{"formula": "Hf2Si2O5N2 (amorphous)", "case": "reaction Si-N + H2 → Si-H + H-N of one molecule with one Si-N bond, at one 1.68 Å bond picked for a low transition state, with the attacked Si bonded to 2 O and 2 N, and the leaving N to 2 Si and 1 Hf at angles of 121° and 128° to the bond", "xc": "r²SCAN+rVV10", "remark": "not checked against measurements; a learned potential made the glass; the search is unsure in glasses with a metal", "energy of the molecule beside the bond before it reacts (relative to the free gas and the empty glass) [eV]": 0.24}